Cr₂N₇Sr₅ in P1̄
functional: HSE
calculated smallest valence-to-conduction band separation at the same k-point: 2.18 eV
calculated electronic band gap E_g with SOC included: 2.16 eV

Al₂Pd₄ScTi in P4/mmm
functional: r²SCAN
remark: metallic, and in good metals electrons carry most of the heat
B/G ratio: 3.46
speed of longitudinal sound waves: 5.29 km s⁻¹
shear sound velocity: 2.42 km s⁻¹
v_m: 2.72 km s⁻¹
Debye temperature θ_D: 326 K
κ_ph,min: 0.91 W m⁻¹ K⁻¹